Relaxed structures from a DFT study of interstitial O near the interface of amorphous HfO2 on amorphous In2O3

They can include metastable forms and reference structures, such as a clean host or a free molecule. Learned potentials proposed many of the starting structures, and made any amorphous part.

A periodic cell (Hf40In52O159, charge -1, net moment 1 μB), relaxed in r2SCAN:
251
Lattice="11 0 0 0 11 0 0 0 26.2338" pbc="T T T"
O 10.883 9.508 0.022
Hf 7.715 8.17 0.206
Hf 5.583 5.492 0.321
O 9.514 7.175 0.269
O 5.832 9.489 0.256
O 10.976 4.595 0.42
O 3.896 6.466 0.534
In 9.826 0.249 0.607
O 1.07 0.839 0.569
In 1.8 5.719 0.57
O 7.721 0.893 0.732
O 2.712 3.698 0.99
O 2.799 9.676 1.12
In 5.722 0.361 1.384
In 0.76 2.926 1.42
In 4.338 8.304 1.421
O 3.771 1.285 1.589
O 6.517 7.214 1.657
O 8.672 9.377 1.661
O 9.911 1.99 1.866
In 10.716 8.351 1.914
In 7.934 2.869 2.034
O 5.57 4.631 2.104
O 1.493 7.256 2.092
In 2.127 0.151 2.452
O 6.091 2.043 2.618
In 4.176 3.087 2.686
O 1.019 4.76 2.889
O 8.238 4.699 3.094
O 0.215 10.183 3.113
O 5.654 10.161 3.2
O 1.373 1.952 3.286
In 7.517 9.162 3.336
O 4.265 7.497 3.394
In 6.481 5.956 3.455
In 10.16 5.341 3.613
O 9.941 7.448 3.701
In 2.361 6.444 3.79
In 10.293 1.381 3.889
O 8.257 1.94 4.036
O 3.485 4.527 4.171
In 6.348 0.932 4.519
O 7.121 7.589 4.534
O 2.722 10.541 4.473
O 4.336 2.012 4.61
O 10.411 3.399 4.695
In 1.554 3.607 4.665
In 4.276 9.036 4.856
O 7.921 10.404 4.946
In 0.851 9.621 5.114
O 2.267 8.034 5.293
In 8.312 3.576 5.431
O 6.412 5.016 5.397
O 1.231 5.588 5.554
In 8.943 7.508 5.648
O 10.702 0.451 5.689
O 9.249 5.483 5.693
In 4.799 3.719 5.787
In 3.222 0.872 6.093
O 6.697 2.398 6.129
O 5.153 10.71 6.103
O 1.825 2.531 6.42
O 10.378 8.847 6.473
O 4.652 7.92 6.648
In 9.001 10.511 6.682
In 2.625 6.699 6.988
In 10.749 4.919 7.064
In 6.035 6.315 7.135
O 4.189 5.191 7.22
O 7.605 7.878 7.221
O 4.236 2.33 7.413
O 9.636 3.051 7.353
In 0.332 1.531 7.519
O 1.891 10.823 7.476
In 6.027 1.308 7.732
In 5.772 9.274 7.91
O 1.606 4.985 8.101
O 7.419 10.728 8.096
O 10.143 0.028 8.404
O 10.108 6.455 8.37
In 2.979 3.548 8.531
O 7.309 5.125 8.533
O 1.704 7.643 8.576
In 0.301 9.148 8.599
O 4.698 10.911 8.857
In 8.258 7.096 9.124
O 5.941 7.561 9.134
O 1.554 2.06 9.303
In 8.738 3.388 9.284
O 6.664 2.371 9.438
In 2.657 0.206 9.489
In 0.755 5.976 9.735
O 10.559 4.179 9.84
O 9.495 8.843 9.756
In 6.072 4.453 10.114
In 8.592 10.756 10.083
O 4.09 4.085 10.168
O 1.357 9.88 10.37
In 5.588 0.85 10.648
O 9.354 1.702 10.589
O 6.537 9.969 10.805
In 0.478 2.779 11.086
O 3.631 1.016 11.177
O 7.9 4.236 11.178
O 7.891 7.212 11.22
In 5.654 7.903 11.198
O 3.543 7.338 11.303
O 1.688 4.731 11.427
O 0.388 7.118 11.416
O 5.741 5.778 11.753
In 9.616 8.235 11.853
In 1.938 8.536 11.858
In 3.664 5.303 11.965
O 8.747 10.169 12.244
O 6.735 1.325 12.265
In 8.371 2.579 12.344
O 1.202 1.717 12.784
O 10.272 3.623 12.767
In 7.686 5.72 12.762
In 0.283 5.431 12.901
In 3.33 1.894 13.028
O 4.387 3.641 13.172
O 5.784 8.596 13.203
In 6.734 10.435 13.15
O 0.119 9.031 13.268
O 9.527 6.673 13.416
O 3.02 9.067 13.545
In 9.961 10.689 13.844
O 4.816 0.52 13.99
O 9.281 1.63 13.981
O 7.229 3.574 14.037
O 4.059 6.066 14.201
O 1.464 4.111 14.301
Hf 0.216 2.592 14.537
O 1.01 6.583 14.497
O 6.834 6.037 14.624
Hf 4.459 8.113 14.74
Hf 5.404 4.37 14.787
In 2.055 10.367 14.792
O 3.051 1.227 15.028
Hf 10.489 7.786 15.037
O 8.93 9.204 15.021
O 7.07 0.366 15.134
O 0.361 0.499 15.168
Hf 7.96 2.307 15.539
Hf 2.446 5.504 15.518
O 9.715 3.671 15.587
O 1.006 8.834 15.821
O 3.611 3.895 15.94
O 6.064 8.38 15.907
Hf 4.902 0.638 16.065
O 3.741 9.757 16.053
O 5.91 2.655 16.158
O 9.34 6.54 16.299
O 3.29 7.22 16.32
Hf 7.184 6.902 16.454
O 9.144 1.014 16.581
O 0.919 2.45 16.56
O 5.706 5.425 16.699
Hf 8.151 10.234 16.653
Hf 9.433 4.719 17.251
O 8.019 3.292 17.424
O 1.699 5.086 17.354
Hf 2.304 8.606 17.368
O 10.137 9.867 17.356
O 6.139 10.666 17.386
Hf 0.073 0.763 17.451
O 3.71 1.235 17.648
Hf 2.578 3.101 17.603
O 7.971 8.446 17.784
O 1.635 10.49 17.856
Hf 6.235 4.051 17.98
O 0.688 7.515 18.139
O 7.668 5.665 18.233
O 4.398 3.519 18.545
O 10.6 4.466 18.799
O 8.22 10.666 18.836
Hf 10.044 8.592 18.89
O 1.483 1.699 18.965
O 10.068 1.594 19.077
Hf 6.476 9.745 19.116
O 3.222 9.063 19.195
Hf 2.945 0.216 19.334
Hf 1.217 5.836 19.339
O 5.851 7.855 19.364
O 2.122 3.912 19.619
O 3.158 6.261 19.592
O 9.062 7.184 19.94
O 4.951 10.818 19.912
Hf 0.234 2.958 20.134
O 6.147 4.505 20.075
Hf 7.156 6.431 20.193
O 10.415 9.941 20.303
Hf 8.893 0.659 20.442
Hf 4.075 3.724 20.506
Hf 4.025 7.681 20.51
O 7.175 1.855 20.644
O 0.485 7.502 20.613
O 3.651 1.765 20.804
O 7.115 10.257 21.104
O 0.293 4.963 21.179
O 1.917 10.778 21.201
O 8.419 5.172 21.33
O 9.566 2.54 21.361
O 5.485 6.674 21.511
Hf 5.608 0.827 21.559
Hf 9.897 6.564 21.839
Hf 0.845 9.146 21.752
Hf 7.435 3.536 21.858
O 1.079 2.507 22
O 3.182 4.756 21.989
O 7.798 7.632 22.009
O 2.779 8.087 22.039
O 5.353 2.91 22.173
O 9.285 0.167 22.402
O 10.01 8.556 22.659
O 4.245 10.945 22.734
Hf 2.458 1.089 22.807
Hf 8.036 9.586 22.879
Hf 1.312 4.477 23.016
O 6.458 4.814 23.239
O 0.66 6.499 23.198
Hf 10.222 1.819 23.282
Hf 6.478 6.833 23.371
O 6.767 0.36 23.544
O 8.203 2.817 23.537
Hf 4.432 4.418 23.614
O 6.159 8.859 23.662
O 0.798 0.615 23.798
O 2.986 2.84 23.82
O 1.163 9.06 23.829
O 9.222 6.307 23.909
O 10.751 3.689 24.01
O 4.551 6.461 23.963
Hf 2.622 7.328 24.003
O 2.487 5.249 24.517
Hf 5.022 10.329 24.538
Hf 10.47 7.896 24.69
O 8.588 9.053 24.812
O 3.125 0.444 24.864
O 3.529 8.927 24.915
O 9.359 1.165 25.028
Hf 7.423 1.791 25.102
In 9.394 4.767 25.33
O 6.884 6.59 25.421
O 4.97 3.901 25.511
O 5.469 1.154 25.592
O 1.28 7.394 25.612
Hf 1.794 10.093 25.572
In 3.53 2.256 25.873
O 7.818 3.638 26.202

A periodic cell (Hf40In52O159), relaxed in r2SCAN:
251
Lattice="11 0 0 0 11 0 0 0 26.2338" pbc="T T T"
O 10.877 9.501 0.008
Hf 7.711 8.145 0.215
Hf 5.589 5.477 0.318
O 9.52 7.168 0.282
O 5.826 9.477 0.271
O 10.965 4.578 0.4
In 1.801 5.686 0.541
O 3.893 6.439 0.52
O 1.047 0.846 0.569
In 9.82 0.233 0.655
O 7.715 0.882 0.76
O 2.7 3.68 0.989
O 2.778 9.683 1.116
In 5.708 0.348 1.402
In 0.736 2.913 1.402
In 4.298 8.288 1.391
O 3.762 1.282 1.6
O 6.489 7.185 1.633
O 8.65 9.355 1.669
O 9.877 1.998 1.912
In 10.718 8.32 1.883
In 7.898 2.878 2.041
O 1.506 7.233 2.049
O 5.582 4.6 2.098
In 2.101 0.159 2.447
O 6.085 2.014 2.66
In 4.184 3.077 2.687
O 0.978 4.738 2.879
O 8.229 4.738 3.013
O 0.184 10.179 3.039
O 5.597 10.175 3.24
O 1.333 1.953 3.286
In 7.467 9.2 3.331
In 6.466 5.957 3.444
O 4.255 7.503 3.382
In 10.126 5.347 3.577
O 10.046 7.47 3.745
In 2.357 6.444 3.752
In 10.258 1.47 3.94
O 8.223 2.037 4.116
O 3.495 4.524 4.146
O 7.156 7.586 4.487
O 2.645 10.572 4.498
In 6.307 0.957 4.59
In 1.586 3.602 4.624
O 4.312 2.011 4.652
O 10.433 3.45 4.832
In 4.21 9.061 4.833
O 7.872 10.458 4.931
In 0.753 9.577 5.001
O 2.221 8.055 5.24
O 6.376 5.016 5.408
In 8.222 3.615 5.513
O 1.286 5.599 5.515
O 9.181 5.498 5.61
In 8.942 7.523 5.649
O 10.675 0.466 5.689
In 4.761 3.714 5.824
In 3.172 0.874 6.133
O 6.644 2.392 6.249
O 5.059 10.691 6.163
O 1.801 2.558 6.415
O 10.341 8.904 6.46
O 4.583 7.924 6.632
In 8.947 10.548 6.669
In 10.755 4.877 6.864
In 2.603 6.733 6.939
In 5.98 6.349 7.143
O 4.136 5.208 7.208
O 7.548 7.916 7.162
In 0.286 1.595 7.507
O 4.164 2.341 7.487
O 9.616 3.118 7.457
O 1.847 10.901 7.601
In 5.967 1.388 7.933
In 5.679 9.346 7.884
O 1.504 5.011 8.087
O 7.368 10.769 8.088
O 9.953 6.357 8.182
O 10.077 0.116 8.397
O 1.622 7.711 8.48
In 0.388 9.358 8.528
In 2.92 3.628 8.556
O 7.257 5.141 8.576
O 4.673 10.947 9.03
In 8.219 7.181 9.051
O 5.932 7.642 9.098
O 1.448 2.163 9.325
In 8.749 3.596 9.354
In 0.556 6.154 9.529
In 2.647 0.371 9.593
O 6.557 2.37 9.669
O 9.597 8.827 9.655
In 8.575 10.792 10.015
O 4.03 4.327 10.113
O 10.491 4.434 10.144
In 6.033 4.454 10.171
O 1.37 9.955 10.402
O 9.311 1.816 10.584
O 6.622 10 10.827
In 5.515 0.824 10.95
In 0.29 2.757 11.073
O 7.958 7.291 11.155
O 3.598 7.426 11.235
In 5.707 8.009 11.166
O 3.538 1.26 11.293
O 7.849 4.26 11.274
O 0.563 7.007 11.401
O 5.776 5.905 11.716
In 9.758 8.219 11.737
O 1.865 4.306 11.758
In 2.011 8.578 11.829
In 3.708 5.442 11.958
O 9.005 10.206 12.068
In 8.302 2.592 12.429
O 6.834 1.151 12.454
O 0.865 1.516 12.746
In 7.694 5.849 12.722
In 0.294 5.371 12.843
In 2.848 2.52 12.873
O 10.215 3.626 12.888
O 4.505 3.717 13.1
O 5.876 8.638 13.208
O 0.246 9.002 13.193
O 9.566 6.743 13.335
In 7.18 10.256 13.266
In 10.419 10.917 13.396
O 3.119 9.064 13.526
O 9.25 1.546 14.032
O 7.22 3.5 14.138
O 4.676 0.797 14.16
O 4.021 6.089 14.165
O 1.57 3.877 14.326
O 3.293 1.171 14.563
O 6.804 6.024 14.58
O 0.889 6.407 14.563
Hf 0.099 2.591 14.655
Hf 4.518 8.103 14.716
Hf 5.426 4.32 14.789
O 8.891 9.278 14.784
In 2.152 10.347 14.798
Hf 10.464 7.852 14.989
O 7.017 0.336 15.178
O 0.464 0.496 15.169
Hf 2.458 5.49 15.52
Hf 7.941 2.243 15.614
O 9.68 3.658 15.647
O 1.095 8.761 15.731
O 3.625 3.867 15.927
O 6.121 8.405 15.887
O 3.815 9.796 16.034
Hf 4.981 0.596 16.175
O 9.311 6.545 16.233
O 5.925 2.629 16.26
O 3.324 7.212 16.309
Hf 7.184 6.872 16.432
O 9.156 0.957 16.635
O 0.889 2.418 16.626
Hf 8.206 10.155 16.556
O 5.719 5.403 16.688
O 10.179 9.725 17.173
Hf 9.412 4.748 17.291
O 1.728 5.073 17.353
Hf 2.259 8.531 17.383
Hf 0.083 0.707 17.461
O 8.042 3.274 17.487
O 6.278 10.716 17.457
O 3.678 1.214 17.606
Hf 2.575 3.094 17.628
O 7.965 8.405 17.72
O 1.646 10.439 17.828
Hf 6.24 4.029 17.985
O 0.661 7.497 18.147
O 7.674 5.662 18.229
O 4.401 3.488 18.547
O 10.611 4.454 18.8
Hf 9.976 8.64 18.872
O 8.42 10.431 18.893
O 1.502 1.649 18.984
O 10.085 1.553 19.089
Hf 6.562 9.69 19.128
O 3.208 9.027 19.185
Hf 2.955 0.163 19.342
Hf 1.214 5.821 19.362
O 5.87 7.833 19.351
O 2.127 3.885 19.62
O 3.158 6.249 19.581
O 9.057 7.2 19.931
O 4.98 10.755 19.888
Hf 0.246 2.924 20.139
O 6.156 4.476 20.077
Hf 7.163 6.402 20.211
O 10.518 9.931 20.288
Hf 8.926 0.621 20.467
Hf 4.096 3.686 20.512
Hf 4.038 7.662 20.501
O 7.205 1.81 20.623
O 0.505 7.442 20.637
O 3.686 1.719 20.78
O 7.142 10.237 21.1
O 0.301 4.921 21.184
O 1.966 10.739 21.207
O 8.441 5.139 21.31
O 9.584 2.506 21.374
Hf 5.617 0.79 21.536
O 5.494 6.654 21.504
Hf 0.872 9.103 21.742
Hf 9.91 6.54 21.841
Hf 7.459 3.498 21.85
O 1.098 2.466 21.996
O 3.197 4.724 21.982
O 7.806 7.6 22.013
O 2.804 8.056 22.04
O 5.375 2.87 22.158
O 9.311 0.128 22.408
O 10.023 8.53 22.65
O 4.269 10.928 22.737
Hf 2.475 1.059 22.812
Hf 8.042 9.556 22.895
Hf 1.325 4.447 23.015
O 6.471 4.787 23.217
O 0.668 6.467 23.199
Hf 10.237 1.785 23.304
Hf 6.486 6.807 23.377
O 8.215 2.787 23.542
O 6.79 0.324 23.556
Hf 4.448 4.391 23.61
O 6.161 8.832 23.664
O 0.819 0.586 23.816
O 3 2.817 23.812
O 1.174 9.035 23.822
O 9.232 6.28 23.906
O 10.766 3.654 24.008
O 4.563 6.432 23.963
Hf 2.632 7.307 24.005
O 2.498 5.224 24.514
Hf 5.032 10.309 24.547
Hf 10.475 7.872 24.687
O 8.586 9.016 24.81
O 3.139 0.428 24.867
O 3.531 8.908 24.927
O 9.37 1.135 25.051
Hf 7.432 1.759 25.112
In 9.383 4.726 25.31
O 6.903 6.556 25.415
O 4.973 3.88 25.509
O 5.476 1.134 25.602
O 1.279 7.371 25.603
Hf 1.782 10.09 25.556
In 3.535 2.244 25.873
O 7.81 3.609 26.194

A periodic cell (Hf40In52O159, charge -2), relaxed in r2SCAN:
251
Lattice="11 0 0 0 11 0 0 0 26.2338" pbc="T T T"
O 10.883 9.502 0.023
Hf 7.723 8.157 0.197
Hf 5.593 5.473 0.304
O 9.52 7.164 0.264
O 5.833 9.482 0.265
O 10.971 4.594 0.438
In 1.81 5.706 0.533
O 3.907 6.45 0.533
In 9.831 0.245 0.609
O 1.067 0.832 0.585
O 7.721 0.892 0.739
O 2.714 3.688 0.995
O 2.796 9.663 1.125
In 5.722 0.355 1.388
In 0.761 2.922 1.428
In 4.338 8.291 1.407
O 3.772 1.277 1.596
O 6.529 7.204 1.652
O 8.675 9.371 1.656
O 9.911 1.986 1.874
In 10.723 8.337 1.902
In 7.933 2.862 2.033
O 5.577 4.622 2.096
O 1.492 7.229 2.077
In 2.126 0.143 2.453
O 6.091 2.038 2.625
In 4.178 3.083 2.684
O 1.019 4.741 2.9
O 8.24 4.689 3.106
O 0.218 10.168 3.114
O 5.658 10.16 3.21
O 1.372 1.942 3.297
In 7.523 9.161 3.331
In 6.481 5.955 3.446
O 4.269 7.496 3.388
In 10.165 5.337 3.615
O 9.944 7.442 3.696
In 2.365 6.433 3.779
In 10.292 1.377 3.897
O 8.258 1.934 4.038
O 3.487 4.526 4.166
In 6.349 0.928 4.523
O 7.124 7.587 4.528
O 2.722 10.541 4.484
O 4.33 2.012 4.613
O 10.41 3.393 4.706
In 1.557 3.599 4.672
In 4.279 9.038 4.851
O 7.931 10.399 4.945
In 0.848 9.613 5.112
O 2.268 8.027 5.28
In 8.311 3.581 5.425
O 6.412 5.024 5.391
O 1.23 5.585 5.552
In 8.942 7.508 5.645
O 10.71 0.445 5.695
O 9.254 5.484 5.693
In 4.803 3.724 5.78
In 3.225 0.87 6.109
O 6.699 2.405 6.121
O 5.156 10.718 6.104
O 1.826 2.534 6.434
O 10.38 8.84 6.473
O 4.652 7.938 6.649
In 9.004 10.503 6.689
In 2.618 6.706 6.983
In 10.753 4.916 7.065
In 6.031 6.327 7.134
O 4.184 5.205 7.198
O 7.606 7.886 7.22
O 4.245 2.345 7.407
O 9.643 3.05 7.36
In 0.337 1.527 7.536
O 1.897 10.833 7.504
In 6.035 1.321 7.732
In 5.765 9.291 7.924
O 1.61 4.997 8.102
O 7.416 10.736 8.09
O 10.142 0.029 8.408
O 10.104 6.437 8.38
In 2.981 3.555 8.523
O 7.306 5.141 8.522
O 1.695 7.651 8.569
In 0.307 9.168 8.622
O 4.689 10.938 8.852
In 8.259 7.099 9.119
O 5.929 7.569 9.131
O 1.568 2.067 9.316
In 8.772 3.38 9.299
O 6.673 2.389 9.427
In 2.664 0.218 9.532
In 0.756 5.979 9.741
O 9.487 8.852 9.759
O 10.599 4.156 9.852
O 4.094 4.135 10.139
In 6.085 4.457 10.109
In 8.565 10.758 10.109
O 1.359 9.884 10.393
In 5.574 0.887 10.648
O 9.365 1.689 10.591
O 6.513 9.992 10.78
In 0.56 2.792 11.127
O 3.629 1.065 11.208
O 7.926 4.245 11.16
O 7.886 7.212 11.209
In 5.644 7.902 11.193
O 3.526 7.357 11.333
O 1.694 4.744 11.447
O 0.374 7.124 11.411
O 5.748 5.769 11.755
In 9.593 8.242 11.86
In 1.909 8.545 11.91
In 3.667 5.306 11.968
O 6.741 1.366 12.241
In 8.39 2.583 12.335
O 8.701 10.171 12.267
O 10.298 3.613 12.757
In 7.708 5.719 12.75
O 1.29 1.745 12.858
In 0.284 5.446 12.917
In 3.429 1.818 13.176
O 4.403 3.63 13.151
O 5.778 8.58 13.177
In 6.644 10.483 13.152
O 0.073 9.026 13.252
O 9.532 6.667 13.421
O 2.967 9.128 13.586
In 9.946 10.688 13.851
O 4.77 0.324 13.962
O 9.277 1.634 13.985
O 7.245 3.599 14.012
O 4.058 6.111 14.164
O 1.409 4.155 14.37
O 1.043 6.646 14.461
Hf 0.186 2.61 14.551
O 6.857 6.075 14.6
Hf 5.424 4.44 14.725
Hf 4.446 8.14 14.698
In 2.131 10.507 14.869
Hf 10.509 7.81 15.047
O 8.941 9.208 15.048
O 7.082 0.38 15.156
O 0.367 0.52 15.154
O 3.044 1.489 15.38
Hf 7.943 2.329 15.541
O 9.654 3.697 15.573
Hf 2.423 5.56 15.553
O 3.673 4.003 15.83
O 1.015 8.895 15.788
O 6.051 8.397 15.88
Hf 4.974 0.554 15.999
O 5.884 2.666 16.117
O 3.757 9.78 16.067
O 9.348 6.546 16.306
O 3.293 7.264 16.312
Hf 7.186 6.93 16.438
O 9.149 1.04 16.59
O 0.795 2.494 16.587
O 5.705 5.459 16.66
Hf 8.173 10.252 16.672
Hf 2.757 2.739 17.133
Hf 9.403 4.718 17.261
O 1.689 5.088 17.343
O 7.968 3.299 17.429
Hf 2.272 8.628 17.355
O 10.152 9.873 17.376
O 6.183 10.647 17.4
Hf 0.057 0.772 17.475
O 3.888 1.117 17.733
O 7.974 8.449 17.783
O 1.677 10.543 17.792
Hf 6.152 4.054 17.936
O 0.675 7.53 18.098
O 7.636 5.667 18.215
O 4.263 3.538 18.432
O 10.565 4.466 18.817
O 1.551 1.729 18.909
Hf 10.039 8.571 18.894
O 8.243 10.658 18.855
O 10.101 1.562 19.11
Hf 6.494 9.736 19.13
O 3.146 9.052 19.208
Hf 1.236 5.784 19.267
O 5.834 7.852 19.342
Hf 2.946 0.213 19.354
O 3.181 6.232 19.578
O 2.048 3.958 19.796
O 9.026 7.179 19.936
O 6.06 4.496 20.013
O 4.939 10.737 19.965
Hf 0.258 2.955 20.124
Hf 7.125 6.407 20.167
O 10.43 9.92 20.304
Hf 3.966 3.737 20.412
Hf 8.9 0.65 20.469
Hf 4.015 7.676 20.484
O 7.173 1.839 20.644
O 0.464 7.472 20.574
O 3.67 1.759 20.787
O 7.139 10.256 21.115
O 0.206 4.941 21.236
O 1.905 10.773 21.224
O 8.367 5.158 21.303
O 9.563 2.524 21.37
O 5.476 6.676 21.501
Hf 5.598 0.828 21.563
Hf 0.846 9.108 21.731
Hf 9.885 6.535 21.813
Hf 7.421 3.512 21.863
O 1.067 2.481 22.02
O 3.192 4.758 22.013
O 7.789 7.625 22.015
O 2.779 8.07 22.027
O 5.364 2.884 22.198
O 9.303 0.148 22.422
O 10.014 8.535 22.647
Hf 2.446 1.072 22.827
O 4.243 10.948 22.751
Hf 8.042 9.567 22.878
Hf 1.307 4.475 23.003
O 6.464 4.808 23.237
O 0.679 6.514 23.189
Hf 10.231 1.818 23.287
Hf 6.459 6.827 23.356
O 8.211 2.821 23.545
O 6.773 0.354 23.556
Hf 4.445 4.382 23.585
O 6.163 8.853 23.675
O 0.801 0.618 23.847
O 2.994 2.821 23.825
O 1.166 9.062 23.815
O 9.245 6.284 23.901
O 10.77 3.674 24.035
O 4.545 6.438 23.961
Hf 2.625 7.312 23.988
O 2.466 5.24 24.534
Hf 5.024 10.323 24.544
Hf 10.478 7.881 24.669
O 8.602 9.042 24.81
O 3.13 0.428 24.887
O 3.531 8.913 24.913
O 9.356 1.165 25.037
Hf 7.422 1.782 25.099
In 9.399 4.752 25.329
O 6.888 6.583 25.41
O 4.969 3.887 25.508
O 5.471 1.146 25.602
O 1.288 7.407 25.608
Hf 1.792 10.075 25.566
In 3.532 2.249 25.873
O 7.812 3.641 26.208

A periodic cell (Hf40In52O159, charge -1, net moment 1 μB), relaxed in r2SCAN:
251
Lattice="11 0 0 0 11 0 0 0 26.2338" pbc="T T T"
O 10.865 9.501 0.041
Hf 7.695 8.159 0.233
Hf 5.565 5.455 0.311
O 9.496 7.17 0.303
O 5.808 9.478 0.277
O 10.959 4.578 0.436
O 3.882 6.436 0.547
In 9.799 0.239 0.604
O 1.054 0.822 0.578
In 1.785 5.701 0.576
O 7.7 0.891 0.729
O 2.703 3.683 0.988
O 2.787 9.657 1.138
In 5.709 0.344 1.397
In 0.751 2.904 1.42
In 4.325 8.277 1.423
O 3.759 1.27 1.593
O 6.503 7.201 1.678
O 8.647 9.372 1.685
O 9.897 1.973 1.872
In 10.698 8.335 1.926
In 7.921 2.847 2.04
O 5.566 4.599 2.097
O 1.474 7.237 2.101
In 2.119 0.135 2.463
O 6.082 2.019 2.638
In 4.168 3.061 2.693
O 1.017 4.735 2.89
O 8.239 4.675 3.093
O 0.202 10.168 3.117
O 5.634 10.142 3.224
O 1.365 1.932 3.288
O 4.252 7.471 3.397
In 7.49 9.128 3.354
In 6.481 5.922 3.451
In 10.159 5.318 3.62
O 9.943 7.427 3.719
In 2.354 6.415 3.785
In 10.286 1.356 3.89
O 8.25 1.912 4.047
O 3.485 4.494 4.176
In 6.341 0.903 4.536
O 7.118 7.546 4.548
O 2.704 10.52 4.487
O 4.33 1.971 4.624
O 10.408 3.372 4.699
In 1.551 3.581 4.667
In 4.257 9.012 4.854
O 7.901 10.373 4.963
In 0.831 9.584 5.103
O 2.256 8.009 5.286
In 8.307 3.543 5.439
O 6.412 4.971 5.39
O 1.222 5.563 5.546
O 10.702 0.426 5.691
O 9.244 5.451 5.698
In 8.945 7.478 5.661
In 4.8 3.677 5.79
In 3.213 0.838 6.112
O 5.133 10.667 6.132
O 6.695 2.359 6.153
O 1.827 2.507 6.423
O 10.371 8.828 6.48
O 4.642 7.878 6.64
In 9.001 10.49 6.684
In 2.627 6.673 6.97
In 10.746 4.883 7.068
In 6.036 6.284 7.116
O 4.194 5.157 7.211
O 7.587 7.848 7.22
O 9.622 3.014 7.344
O 4.232 2.294 7.427
In 0.334 1.509 7.515
O 1.888 10.8 7.516
In 6.021 1.28 7.766
In 5.753 9.249 7.893
O 1.616 4.974 8.084
O 7.415 10.697 8.099
O 10.146 0.016 8.405
O 10.098 6.435 8.351
In 2.992 3.543 8.524
O 7.301 5.105 8.528
O 1.715 7.634 8.553
In 0.337 9.159 8.61
O 4.704 10.877 8.901
In 8.254 7.08 9.114
O 5.934 7.564 9.151
O 1.573 2.041 9.291
In 8.744 3.369 9.276
In 2.67 0.189 9.533
O 6.644 2.34 9.48
In 0.761 5.989 9.7
O 9.503 8.822 9.732
O 10.583 4.155 9.775
In 6.076 4.435 10.116
In 8.596 10.729 10.053
O 4.09 4.117 10.154
O 1.376 9.856 10.409
O 9.312 1.673 10.572
In 5.569 0.834 10.697
O 6.568 9.984 10.855
In 0.551 2.784 11.034
O 3.621 1.075 11.203
O 7.922 4.218 11.159
O 7.895 7.204 11.214
In 5.654 7.885 11.21
O 1.699 4.723 11.38
O 0.407 7.124 11.382
O 3.544 7.364 11.393
O 5.744 5.755 11.759
In 9.634 8.217 11.821
In 3.659 5.301 11.963
In 1.941 8.561 11.98
O 8.811 10.169 12.227
In 8.386 2.553 12.328
O 6.678 1.334 12.361
O 10.336 3.559 12.651
In 7.705 5.696 12.745
O 1.275 1.706 12.781
In 0.278 5.422 12.828
In 3.366 1.866 13.134
In 6.841 10.377 13.135
O 4.351 3.654 13.202
O 5.825 8.575 13.213
O 0.125 9.008 13.246
O 9.548 6.642 13.391
O 3.036 9.223 13.63
O 4.9 0.456 13.834
In 10.069 10.687 13.816
O 9.315 1.58 13.945
O 7.23 3.588 13.961
O 4.072 6.127 14.211
O 1.438 4.179 14.295
O 1.104 6.692 14.284
Hf 0.263 2.583 14.433
O 6.863 6.038 14.595
Hf 5.441 4.452 14.764
Hf 4.543 8.139 14.763
Hf 10.537 7.773 14.999
O 9.015 9.227 15.017
O 7.114 0.362 15.126
In 2.178 10.44 15.082
O 0.436 0.551 15.197
O 9.721 3.693 15.225
O 3.092 1.493 15.36
Hf 8.029 2.429 15.519
Hf 2.4 5.637 15.478
O 3.581 4.076 15.928
O 1.028 8.789 15.855
O 4.034 9.873 15.927
Hf 5.107 0.612 16.023
O 6.134 8.289 15.95
O 5.975 2.688 16.147
O 9.461 6.448 16.268
O 3.249 7.326 16.349
Hf 7.293 6.814 16.484
O 9.144 1.108 16.624
O 0.716 2.705 16.598
O 5.722 5.391 16.633
Hf 8.225 10.264 16.646
Hf 10.179 4.62 16.909
O 1.119 5.423 17.085
Hf 2.835 2.69 17.173
O 8.194 3.665 17.21
Hf 0.085 0.792 17.44
O 10.203 9.952 17.356
O 6.295 10.726 17.422
Hf 2.138 8.478 17.545
O 3.97 1.106 17.718
O 8.04 8.443 17.721
O 1.774 10.524 17.662
Hf 6.326 4.104 17.977
O 0.487 7.647 18.285
O 4.364 3.53 18.405
O 7.346 5.872 18.356
O 1.605 1.726 18.814
O 10.492 4.436 18.886
Hf 9.837 8.714 18.941
O 8.345 10.517 18.917
O 10.16 1.517 19.119
O 3.155 9.138 19.242
Hf 6.489 9.771 19.162
O 2.937 6.505 19.336
Hf 2.979 0.208 19.355
Hf 1.022 5.869 19.406
O 5.786 7.953 19.443
O 2.062 4.048 19.602
O 8.973 7.262 20.019
O 4.972 10.817 19.95
Hf 0.281 2.96 20.091
O 6.064 4.445 20.103
Hf 7.068 6.437 20.257
Hf 3.977 3.694 20.374
O 10.419 9.967 20.39
Hf 8.925 0.658 20.511
Hf 3.942 7.68 20.485
O 7.187 1.84 20.627
O 0.44 7.461 20.738
O 3.64 1.766 20.777
O 7.139 10.27 21.132
O 0.225 4.962 21.228
O 1.908 10.786 21.194
O 8.371 5.175 21.33
O 9.592 2.522 21.356
O 5.382 6.679 21.519
Hf 5.626 0.833 21.607
Hf 7.395 3.534 21.846
Hf 0.812 9.149 21.787
O 3.181 4.763 21.931
Hf 9.832 6.569 21.891
O 1.097 2.522 21.979
O 2.75 8.088 22.047
O 7.744 7.633 22.091
O 5.354 2.853 22.224
O 9.258 0.174 22.46
O 9.973 8.561 22.709
O 4.226 10.949 22.741
Hf 2.44 1.089 22.803
Hf 8.01 9.579 22.927
Hf 1.298 4.478 23.007
O 6.426 4.832 23.208
O 0.632 6.497 23.25
Hf 10.214 1.836 23.288
Hf 6.396 6.846 23.403
O 8.187 2.833 23.534
O 6.744 0.37 23.555
Hf 4.41 4.395 23.56
O 6.124 8.876 23.693
O 0.776 0.618 23.779
O 2.971 2.837 23.806
O 1.14 9.06 23.856
O 10.755 3.687 24.021
O 9.209 6.297 23.954
O 4.5 6.449 23.978
Hf 2.587 7.318 24.014
O 2.467 5.234 24.509
Hf 4.985 10.334 24.556
Hf 10.453 7.884 24.722
O 3.094 0.443 24.875
O 3.507 8.922 24.93
O 8.566 9.063 24.857
O 9.344 1.2 25.044
Hf 7.4 1.805 25.101
In 9.384 4.741 25.341
O 6.848 6.591 25.431
O 4.959 3.888 25.476
O 5.45 1.149 25.607
O 1.271 7.394 25.641
Hf 1.78 10.081 25.598
In 3.524 2.257 25.866
O 7.786 3.644 26.212
